Computed values

When CuZnHgBTe4 (space group I-4, No. 82) is calculated with DFT-LDA, the directionally averaged hole effective mass (harmonic mean) is 0.155 mₑ.
We ran TASK on SrBePH (space group P3m1) and found that its directionally averaged hole effective mass (harmonic mean) is 1.010 mₑ.
When Au2Bi2O2SSe (space group P4mm, No. 99) is calculated with r2SCAN+D3(BJ), the directionally averaged hole effective mass (harmonic mean) is 0.351 mₑ.
We ran GGA-PBEsol on ordered Ba0.5Sr0.5MgSe0.5S1.5 (space group Pmm2, No. 25) and found that its directionally averaged hole effective mass (harmonic mean) is 0.543 mₑ, its polycrystalline shear modulus in the Voigt-Reuss-Hill approximation is 26.58 GPa, its E_Hill is 68.14 GPa, its largest normal-mode wavenumber at the simulation cell's Brillouin-zone center is 354.6 cm-1, its ΔE_mix vs. Pmm2 Ba2Mg2SeS3 and Pmm2 Sr2Mg2SeS3 is 9.523 meV atom⁻¹ and its Poisson's ratio νH in the Hill approximation is 0.282.
We ran GGA-PBEsol on RbIrS2 (space group R3m, No. 160) and found that its directionally averaged hole effective mass (harmonic mean) is 0.919 mₑ, its polycrystalline shear modulus in the Voigt-Reuss-Hill approximation is 41.06 GPa, its E_Hill is 104.6 GPa, its C11 is 165.1 GPa and its C12 is 60.21 GPa.
We ran r2SCAN+rVV10 on CaGeI4 (space group C2/m) (remark: doubtful) and found that its directionally averaged hole effective mass (harmonic mean) is 0.964 mₑ.
When Ba2CaSe3 (space group P-3m1, No. 164) is calculated with GLLB-SC, the directionally averaged hole effective mass (harmonic mean) is 0.601 mₑ.
We ran TASK on SrCaAsCl (space group R3m) and found that its directionally averaged hole effective mass (harmonic mean) is 0.882 mₑ.
We ran r2SCAN+rVV10 on ordered InGaTe0.5S2.5 (space group Cm, No. 8) and found that its directionally averaged hole effective mass (harmonic mean) is 0.479 mₑ and its ΔE_mix vs. Cmc21 InGaS3 and Cmc21 InGaTe3 is 14.43 meV atom⁻¹.
When BiSbSSe2 (space group P3m1, No. 156) is calculated with r2SCAN+D3(BJ), the directionally averaged hole effective mass (harmonic mean) is 0.339 mₑ.
When ordered Ba0.5Sr0.5CO3 (space group P2_1/m, No. 11) is calculated with GGA-PBEsol (remark: doubtful), the directionally averaged hole effective mass (harmonic mean) is 2.721 mₑ.
When Mg5HgSe4Te2 (space group P3m1, No. 156) is calculated with TASK, the directionally averaged hole effective mass (harmonic mean) is 0.540 mₑ.
We ran DFT-LDA on K2NaRhF6 (space group Fm-3m, No. 225) (remark: doubtful) and found that its directionally averaged hole effective mass (harmonic mean) is 5.295 mₑ.
When KNaSe (space group P4/nmm) is calculated with GAM (remark: doubtful), the directionally averaged hole effective mass (harmonic mean) is 0.881 mₑ.
We ran revTPSS on AgCdIrH6 (space group F-43m) and found that its directionally averaged hole effective mass (harmonic mean) is 1.121 mₑ.
We ran r²SCAN on Na2CdSnO4 (space group I-4, No. 82) (remark: doubtful) and found that its directionally averaged hole effective mass (harmonic mean) is 1.306 mₑ.
When ordered PtAs0.5P1.5 (space group P2_1, No. 4) is calculated with GGA-PBEsol, the directionally averaged hole effective mass (harmonic mean) is 0.207 mₑ, the polycrystalline shear modulus in the Voigt-Reuss-Hill approximation is 115.8 GPa, the E_Hill is 287.4 GPa, the largest normal-mode wavenumber at the simulation cell's Brillouin-zone center is 467.9 cm-1, the Poisson's ratio νH in the Hill approximation is 0.241 and the longitudinal wave speed cL in a polycrystal is 5.926 km s⁻¹.
We ran rVV10 on H4SnNBr3 (space group R3) and found that its directionally averaged hole effective mass (harmonic mean) is 0.449 mₑ.
When ordered CdBeS0.5Se1.5 (space group Amm2, No. 38) is calculated with GGA-PBEsol, the directionally averaged hole effective mass (harmonic mean) is 0.306 mₑ, the polycrystalline shear modulus in the Voigt-Reuss-Hill approximation is 27.96 GPa, the E_Hill is 73.54 GPa, the Poisson's ratio νH in the Hill approximation is 0.315 and the longitudinal wave speed cL in a polycrystal is 4.540 km s⁻¹.
We ran DFT-LDA on Sc2O2BrI (space group P4mm) and found that its directionally averaged hole effective mass (harmonic mean) is 0.537 mₑ.
We ran r²SCAN on Mg2HgO3 (space group C2/c, No. 15) (remark: doubtful: the gap is so narrow that the bands may be inverted) and found that its directionally averaged hole effective mass (harmonic mean) is 0.833 mₑ.
When Rb3KH4 (space group Pm-3m) is calculated with GGA-PBEsol, the directionally averaged hole effective mass (harmonic mean) is 0.795 mₑ, the polycrystalline shear modulus in the Voigt-Reuss-Hill approximation is 9.48 GPa, the E_Hill is 22.83 GPa, the C11 is 28.83 GPa, the C12 is 4.92 GPa and the C44 is 8.11 GPa.
We ran TASK on RbClF2 (space group R-3m) (remark: doubtful) and found that its directionally averaged hole effective mass (harmonic mean) is 4.431 mₑ.
We ran r²SCAN on Ga3Al3Sb4As2 (space group P3m1, No. 156) and found that its directionally averaged hole effective mass (harmonic mean) is 0.146 mₑ.